Calculated properties

Calculations on Al27Cu2Ni16 [#160] (dopants on mutually distant sites) with r2SCAN yield an a-axis length of 12.06 Å, a cell length c of 14.60 Å and a d_min(Cu–Cu) of 4.886 Å.
With PBEsol, we obtain for a neutral Sc interstitial in ScVF6 [#225] (32 atoms per supercell, pure elements as reference) an E_f of -0.8 eV.
Calculations on the (100) surface of FrLiMgTe2 [I-4m2] (13.9 Å film) with PET-MAD-S 1.6 (machine-learned potential) yield a surface energy γ of 0.4 J/m^2.
With LDA, we obtain for a neutral Te interstitial in As2Te5 [C2/m] (35-atom cell, Te-rich) (remark: doubtful: it includes the strain energy of another functional's geometry) an E_f of 0.8 eV.
With r2SCAN+SOC, we obtain for a (100)-oriented surface of CsK4H5 [#12] (11.7 Å thick film) an ionization potential (IP) of 3.9 eV.
Calculations on GaPbIO6 [P312] with PBEsol yield a directionally averaged hole effective mass (harmonic mean) of 0.638 m_e, a polycrystalline shear modulus in the Voigt-Reuss-Hill approximation of 44.80 GPa, a VRH Young's modulus of 117.3 GPa, an elastic constant C11 of 210.4 GPa and an elastic constant C12 of 103.6 GPa.
With r2SCAN, we obtain for a neutral vacant Cu site in Pt2CuAl [#139] (32-atom host supercell) a density of states N(E) averaged over approximately EF ± 0.4 eV of 0.262 states/eV per atom.
With PBEsol, we obtain for Hg incorporated on the In sublattice (site 2 of 2) in InGaSb2 [#31] (substitution level 1/8) (remark: doubtful) a substitution energy E_sub of 0.5 eV.
Calculations on a neutral vacant Hf site in Hf4NbN4 [#87] (36-atom host supercell) with PBEsol yield a density of states N(E) averaged over approximately EF ± 0.4 eV of 0.373 states/eV per atom.
Calculations on the (110) surface of Zr2MnCu [P4/mmm] (6.8 Å film) with PBEsol yield a surface energy γ of 1.9 J/m^2.
With HSE06, we obtain for B substituting for Al (site 3 of 3) in In2GaAl3N6 [Pm] (1 in 6) a computed widest gap in the density of states around EF of 2.663 eV and a computed electronic gap between occupied and empty levels of 2.663 eV.
Calculations on Ir substituting for Co in CoAlSi [F-43m] (1 in 8) with SOGGA yield a substitution energy E_sub of -0.4 eV.
With r2SCAN+D3(BJ)-ATM+SOC, we obtain for a (110)-oriented surface of TiNbMoAl [#99] (6.9 Å thick film) a density of states N(E) averaged over approximately EF ± 0.2 eV of 0.890 states/eV per atom.
Calculations on In substituting for Zn in Sr3Pt7Zn2 [C2/m] (1 in 6) with PBEsol yield a density of states N(E) averaged over approximately EF ± 0.4 eV of 0.472 states/eV per atom.
Calculations on Y2PdSe [R-3m] with r2SCAN yield a formation energy from the elements of -1.4 eV per atom.
Calculations on a (110)-oriented surface of Y2FeIrGa4 [#38] (8.9 Å thick film) with r2SCAN (remark: not the ground state) yield a mean nearest-neighbour (NN) spacing of 2.597 Å, a film thickness measured between the outermost atomic centers of 8.188 Å and a minimum atomic pair distance r_min of 2.438 Å.